Simulation summary

CdIn4As4Se (space group R3m) was studied in DFT-r2SCAN, where its density equals 5.52 g/cm³, its energy above competing phases equals 9 meV/atom and its cohesive energy equals 2.92 eV/atom.